Computed values

According to HSE06, S2Se2SrY2 (#10) (m/n superlattice, m = 1, n = 1) has a calculated band-gap energy of 2.44 eV.
At the r²SCAN level, Ir5Mn2Rh5 (#47) (m/n superlattice, m = 1, n = 1) shows a calculated band-gap energy of 0.00 eV.
At the r²SCAN level, CrMnV (#67) (m/n superlattice, m = 2, n = 2) shows a calculated band-gap energy of 0.00 eV.
According to PBEsol, LiNaNb2Se6 (#38) has a calculated band-gap energy of 0.57 eV.